First-principles data

At the rev-vdW-DF2 level, the band of the bend of NH bonded to two Si (the lower in wavenumber of 2 such; one mode per cell) at the reacting site after the step N-H* + MoF6 → N-MoF5* + HF on β-Si3N4(0001) surface terminated with 6.0 NH2 and 6.0 NH per nm² (1.5 nm² cell) (remark: not checked against measurements; other bonds also changed, which the equation doesn't show; the product may have lower forms) shows an infrared intensity (per cell, field normal to the surface) of 0.1 km/mol.
According to r2SCAN+rVV10, the band of the O-H stretch of OH bonded to Si (2 modes per cell) at the reacting site before the step O-H* + SiMe3(OEt) → O-SiMe2(OEt)* + CH4 on a-SiO2 terminated by OH at an areal density of 4.1 nm⁻² (1.5 nm² cell) (remark: not checked against measurements; one small patch, and a learned potential made the glass) has an infrared intensity (per cell, field normal to the surface) of 65 km/mol.
At the DFT (PBEsol) level, the band of the rock of CH3 bonded to N (the 3rd highest in wavenumber of 4 such; one mode per cell) at the reacting site before the step O-H* + O-SiMe2(NMe2)* → (O)2SiMe2* + HNMe2 (earlier: SiMe2(NMe2)2 binds at O-H and loses NMe2 as HNMe2) on a-InGaZnO4 terminated by OH at an areal density of 6.9 nm⁻² (1.2 nm² cell) (remark: not checked against measurements; one small patch, and a learned potential made the glass; rough, from few k-points) shows an infrared intensity (per cell, summed over both in-plane directions) of 4.1 km/mol.
According to DFT (PBEsol), the band of the in-plane vibration of H bonded to three Ir (the 2nd highest in wavenumber of 3 such; one mode per cell) at the reacting site after the step SiH3* → SiH2* + H* (earlier: SiH4 dissociates at its bond to H) on clean (111) surface of iridium (1.0 nm² cell) (remark: not checked against measurements; one H had left the Si atom beforehand, which the equation doesn't show; the product may have lower forms) has an infrared intensity (per cell, field normal to the surface) of 0.1 km/mol.
According to DFT (PBEsol), the band of the scissor of GeH2 bonded to two Ge (mixed with the scissor of GeH2 bonded to Ge; one mode per cell) at the reacting site after the step Ge2H6(g) → Ge2H5* + H* (at the two atoms of one dimer (bare Si and bare Ge)) on bare Si(001)-2×1 (2.4 nm² cell) (remark: not checked against measurements; the product may have lower forms; rough, from few k-points) has an infrared intensity (per cell, summed over both in-plane directions) of 110 km/mol.
According to r2SCAN+rVV10, the band of the N-C stretch of C bonded to two C and N (mixed with the C-C stretch of CH bonded to two C; one mode per cell) at the reacting site after the step aniline → NHPh* + H* (aniline dissociates at a bond to H) on clean (111) surface of copper (0.9 nm² cell) (remark: not checked against measurements; the product may have lower forms) has an infrared intensity (per cell, field normal to the surface) of 1.9 km/mol.
According to r2SCAN+rVV10, the band of the symmetric C-H stretch of CH3 bonded to O (one mode per cell) at the reacting site before the step OMe* → O* + CH3* (earlier: OMe is adsorbed alone) on clean (0001) surface of ruthenium (1.0 nm² cell) (remark: not checked against measurements) has an infrared intensity (per cell, field normal to the surface) of 22 km/mol.
According to r2SCAN+rVV10, the band of the antisymmetric W-O stretch of O bonded to Si and three W (the higher in wavenumber of 2 such; one mode per cell) at the reacting site after the step SiMe3(NMe2) → SiMe3* + NMe2* on W(110)-(2×1)-O with O in threefold hollows at half-monolayer coverage (1.1 nm² cell) (remark: not checked against measurements; the product may have lower forms) has an infrared intensity (per cell, field normal to the surface) of 0.2 km/mol.
According to DFT (PBEsol), the band of the Mo-Cl stretch of Cl bonded to Mo (mixed with the Hf-O stretch of O bonded to Hf and Mo; Hf-O stretch of OH bonded to two Hf; 2 modes per cell) at the reacting site after the step O-H* + MoO2Cl2 → O-MoO2Cl* + HCl on hydroxylated m-HfO2(-111) with 2.3 terminal and 2.3 bridging OH groups per nm² (1.3 nm² cell) (remark: not checked against measurements; the product may have lower forms; less sure, as it couples to atoms that were held) has an infrared intensity (per cell, field normal to the surface) of 110 km/mol.
At the HSE06-D3(BJ) level, the band of the bend of NH bonded to Al and Hf (mixed with the Hf-N stretch of NH bonded to Al and Hf; the higher in wavenumber of 2 such; one mode per cell) at the reacting site after the step N-H* + HfCl4 → N-HfCl3* + HCl on AlN(10-10) with all Al on-top sites singly occupied by NH2 and all N on-top sites by H (0.9 nm² cell) (remark: not checked against measurements; this method's intensities are noisy here, and weak ones by twofold or more; the product may have lower forms) shows an infrared intensity (per cell, field normal to the surface) of 84 km/mol.
At the DFT (PBEsol) level, the band of the symmetric Si-H stretch of SiH3 bonded to Ge (one mode per cell) at the reacting site after the step SiH4(g) → SiH3* + H* (at the two atoms of one dimer (bare Ge and bare Ge)) on Ge(001)-(2×1) surface terminated with chlorine except at the reaction site (2.6 nm² cell) (remark: not checked against measurements; the product may have lower forms; rough, from few k-points) shows an infrared intensity (per cell, summed over both in-plane directions) of 2.8 km/mol.
According to rev-vdW-DF2, the band of the symmetric Mo-O stretch of O bonded to In and Mo (one mode per cell) at the reacting site after the step MoO2Cl2 → MoO2Cl* + Cl* on bare bixbyite In2O3(111) (1.8 nm² cell) (remark: not checked against measurements; other bonds also changed, which the equation doesn't show; the product may have lower forms) has an infrared intensity (per cell, field normal to the surface) of 93 km/mol.
According to DFT (PBEsol), the band of the Al-O stretch of OH bonded to two Al (3 modes per cell) at the reacting site after the step O-H* + HfBr4 → O-HfBr3* + HBr on hydroxylated α-Al2O3(0001) with a bridging OH density of 15.3 nm⁻² (1.4 nm² cell) (remark: not checked against measurements; the product may have lower forms; less sure, as it couples to atoms that were held) has an infrared intensity (per cell, field normal to the surface) of 5.6 km/mol.
At the DFT (PBEsol) level, the band of the antisymmetric C-H stretch of CH3 bonded to N (the lower in wavenumber of 2 such; 2 modes per cell) at the reacting site after the step SiMe3(NMe2) → SiMe3* + NMe2* on bare GaAs(110) (1.4 nm² cell) (remark: not checked against measurements; the product may have lower forms; rough, from few k-points) shows an infrared intensity (per cell, summed over both in-plane directions) of 120 km/mol.